Simulation summary

At the HSE06+D3 level, the beryllium gallium selenide BeGa2Se4 (P-42m, tetragonal) shows a calculated min. direct gap of 2.39 eV, a D_calc of 5.19 g/cm³ and an energy relative to competing phases of 5 meV/atom.